DFT results

| Compound | Symmetry | Functional | Atomic volume [Å³ per atom] |
|---|---|---|---|
| Pd5Sn | R32 | DFT (PBEsol) | 15 |
| RbTlLaInO$_4$ | P2/m, no. 10 | DFT (r2SCAN) | 18 |
| ordered YAs$_{0.75}$Sb$_{0.25}$ | Cmmm, no. 65 | PET-MAD-S 1.6 (machine-learned potential) | 26 |
| Ti4AgAl5 | P4/mmm | PET-MAD-S 1.6 (machine-learned potential) | 16 |